| crystal | symmetry | case | functional | calculated smallest direct gap [eV] | measured |
|---|---|---|---|---|---|
| baria | #129 | in the PbO lattice | HSE06 | 3.850 | unstrained BaO (NaCl type, Fm-3m): smallest direct gap = 3.98 eV (single crystal, 2 K, direct gap at X point) |